{"compound": "rocksalt thallous chloride", "space_group": "No. 225", "experiment": "TlCl (Pm-3m): static permittivity = 31.9 (table mostly at 300 K)", "method": "GAM", "static dielectric constant ε_0": 20.0}
{"compound": "monoclinic Ta₄ReTe₁₀", "space_group": "No. 8", "system": "+2% biaxial strain in the (001) plane, other dimensions held", "method": "r2SCAN+rVV10", "density of states N(E) averaged over approximately E_F ± 0.4 eV [states/eV per atom]": 0.477, "strain-induced change in total energy [meV per atom]": 7.182, "average in-plane stress (tensile positive) [GPa]": 2.072}